formula  symmetry  system  functional  result
Rh₄Cu₅  No. 139  -  rev-vdW-DF2  DOS near EF (about ±0.4 eV) 1.097 states/eV per atom
BiMnSe₃  No. 11  -  PBEsol+DMFT  largest persistent d-electron local moment in the paramagnet 3.350 μ_B; max. instantaneous d moment 3.567 μ_B
WC-type niobium nitride  No. 187  Sc atom occupying a Nb lattice site (ScNb), 1 in every 18 substituted  DFT (r2SCAN)  DOS near EF (about ±0.4 eV) 0.273 states/eV per atom
RbScCr₂O₈  No. 12  neutral Cr interstitial (Crᵢ), 36-site supercell  DFT-PBEsol  net magnetic moment of the simulation cell (spin only) 6 μ_B; highest spin moment of any atom 2.752 μ_B